| crystal | case | theory | remark | result |
|---|---|---|---|---|
| (La, Li) co-doped anatase TiO2 (1 La_Ti + 1 Li_i in 16 f.u.) | lowest arrangement found, stress-free, space group P1, the ideal anatase cell's axes a ≤ b | PBEsol | not checked against measurements; includes local shifts around the defects | mean polar displacement of Ti along a 0.014 Å; mean polar displacement of Ti along b 0.013 Å; mean polar displacement of Ti along c 0.001 Å |
| Na-substituted SrTiO3 perovskite (2 Na replacing Sr, 1 O vacancy, 8-f.u. cell) | lowest arrangement found, stress-free, space group P1, pseudocubic axes a ≤ b ≤ c | r2SCAN+rVV10 | not checked against measurements; its symmetry isn't settled; omits the quantum motion that keeps real SrTiO3 non-polar; includes local shifts around the defects | mean polar displacement of Ti along a 0.010 Å; mean polar displacement of Ti along b 0.041 Å; mean polar displacement of Ti along c 0.049 Å |
| perovskite BaTiO3 supercell of 8 formula units with 1 Ti replaced by In and 1 H added interstitially | lowest arrangement found, stress-free, space group P1, pseudocubic axes a ≤ b ≤ c | r2SCAN+rVV10 | not checked against measurements; includes local shifts around the defects | mean polar displacement of Ti along a 0.012 Å; mean polar displacement of Ti along b 0.044 Å; mean polar displacement of Ti along c 0.153 Å |
| a (101) superlattice of rutile TiO2 and SnO2 | 3 and 1 cation planes in turn, stress-free, space group Pc, the ideal rutile cell's axes | r2SCAN+rVV10 | not checked against measurements; the rutile cell can't hold a distortion that may lower it; functionals disagree on whether it's polar; undoped rutile TiO2 comes out much too soft | mean polar displacement of Ti along a 0.004 Å; mean polar displacement of Ti along b 0.000 Å; mean polar displacement of Ti along c 0.002 Å; ionic polarization from formal charges 0.7 μC/cm² |
| rutile-structured TiO2 with 1 bismuth substituted for titanium and 1 interstitially incorporated hydrogen per 16 formula units | lowest arrangement found, stress-free, space group P1, the ideal rutile cell's axes a ≤ b | r2SCAN+rVV10 | not checked against measurements; the rutile cell can't hold a distortion that may lower it; functionals disagree on how polar it is; undoped rutile TiO2 comes out much too soft; includes local shifts around the defects | mean polar displacement of Ti along a 0.021 Å; mean polar displacement of Ti along b 0.017 Å; mean polar displacement of Ti along c 0.019 Å |
| (001)-oriented SrTiO3/SrZrO3 perovskite superlattice | 2 and 2 cation planes in turn, stress-free, space group Pmc21, pseudocubic axes a ≤ b | PBEsol | not checked against measurements; omits the quantum motion that keeps real SrTiO3 non-polar | mean polar displacement of Ti along a 0.136 Å; mean polar displacement of Ti along b 0.136 Å; mean polar displacement of Ti along c 0.000 Å |
| perovskite cell of 8 BaTiO3 units with co-substitution of 1 Ti by Ta and 1 O by N | lowest arrangement found, stress-free, space group Cm, pseudocubic axes a ≤ b ≤ c | LDA | not checked against measurements; includes local shifts around the defects | mean polar displacement of Ti along a 0.069 Å; mean polar displacement of Ti along b 0.069 Å; mean polar displacement of Ti along c 0.094 Å |
| perovskite cell of 8 BaTiO3 units with co-substitution of 1 Ba by Ca and 1 Ti by Zr | one quasi-random cell, stress-free, space group R3m, pseudocubic axes a ≤ b ≤ c | LDA | not checked against measurements; includes local shifts around the defects | mean polar displacement of Ti along a 0.093 Å; mean polar displacement of Ti along b 0.093 Å; mean polar displacement of Ti along c 0.093 Å |
| perovskite BaTiO3 with 1 Mg and 1 W both substituting for Ti per 8 formula units | lowest arrangement found, stress-free, space group Cm, pseudocubic axes a ≤ b ≤ c | PBEsol | not checked against measurements; includes local shifts around the defects | mean polar displacement of Ti along a 0.068 Å; mean polar displacement of Ti along b 0.068 Å; mean polar displacement of Ti along c 0.118 Å |